First-principles data

When Ar diffusing interstitially in hexagonal WC (tungsten monocarbide) (space group #187) (Ar on the C site with that atom kicked out in the ground state, at the highest saddle point for 3D diffusion, where Ar has 5 W and 4 C neighbors and host C is off-lattice) is calculated with r2SCAN, the minimum Ar-W distance is 2.10 Å, the minimum Ar-C distance is 2.18 Å, the d(Ar–V_C) with the vacancy at the nearest ideal C site is 1.42 Å and the Ar hop length is 2.07 Å.